Computed values

r²SCAN predicts that Al5N3P2 [I4/mmm, No. 139] has an E_form of -0.5 eV per atom.